orthorhombic CsLa$_{2}$AgSe$_{4}$ (space group #63) was studied in r2SCAN+rVV10, where its electric field gradient (EFG) V$_{zz}$ at lanthanum nuclei equals 2.79 ×10²¹ V/m², its EFG asymmetry parameter η at the La site equals 0.10, its La quadrupolar coupling magnitude equals 13.9 MHz and its maximum lanthanum nuclear quadrupole resonance (NQR) frequency equals 2.97 MHz.
orthorhombic Y$_{3}$CuAu$_{3}$ (space group #44) was studied in r2SCAN meta-GGA, where its electric field gradient (EFG) V$_{zz}$ at copper nuclei equals 7.41 ×10²¹ V/m², its EFG asymmetry parameter η at the Cu site equals 0.10, its Cu quadrupolar coupling magnitude equals 39.4 MHz and its maximum copper nuclear quadrupole resonance (NQR) frequency equals 19.7 MHz.
Within r2SCAN meta-GGA, SmNiP (space group P63/mmc) is found to have an electric field gradient (EFG) V$_{zz}$ at nickel nuclei of 5.84 ×10²¹ V/m², an EFG asymmetry parameter η at the Ni site of 0.00, a Ni quadrupolar coupling magnitude of 22.9 MHz, a maximum nickel nuclear quadrupole resonance (NQR) frequency of 11.4 MHz, an electric field gradient (EFG) V$_{zz}$ at phosphorus nuclei of -0.75 ×10²¹ V/m² and an EFG asymmetry parameter η at the P site of 0.00.
BaMgSn (space group P63/mmc) was studied in r2SCAN meta-GGA, where its electric field gradient (EFG) V$_{zz}$ at magnesium nuclei equals 3.16 ×10²¹ V/m², its EFG asymmetry parameter η at the Mg site equals 0.00, its Mg quadrupolar coupling magnitude equals 15.2 MHz, its maximum magnesium nuclear quadrupole resonance (NQR) frequency equals 4.56 MHz, its electric field gradient (EFG) V$_{zz}$ at tin nuclei equals 0.22 ×10²¹ V/m² and its EFG asymmetry parameter η at the Sn site equals 0.00.
triclinic PdTe$_{2}$Se (space group #2) was studied in r2SCAN+rVV10, where its electric field gradient (EFG) V$_{zz}$ at selenium nuclei equals -50.7 ×10²¹ V/m² and its EFG asymmetry parameter η at the Se site equals 0.55.
orthorhombic LaMgCu$_{2}$ (space group #59) was studied in r2SCAN meta-GGA, where its electric field gradient (EFG) V$_{zz}$ at lanthanum nuclei equals 0.36 ×10²¹ V/m², its EFG asymmetry parameter η at the La site equals 0.73, its La quadrupolar coupling magnitude equals 1.77 MHz, its maximum lanthanum nuclear quadrupole resonance (NQR) frequency equals 0.358 MHz, its electric field gradient (EFG) V$_{zz}$ at magnesium nuclei equals 1.60 ×10²¹ V/m² and its EFG asymmetry parameter η at the Mg site equals 0.84.
Within r2SCAN+rVV10, rhombohedral HgCdTe$_{2}$ (space group #160) is found to have an electric field gradient (EFG) V$_{zz}$ at cadmium nuclei of 0.39 ×10²¹ V/m² and an EFG asymmetry parameter η at the Cd site of 0.00.
orthorhombic V$_{5}$WRh$_{2}$ (space group #38) was studied in r2SCAN meta-GGA, where its electric field gradient (EFG) V$_{zz}$ at tungsten nuclei equals 9.04 ×10²¹ V/m² and its EFG asymmetry parameter η at the W site equals 0.13.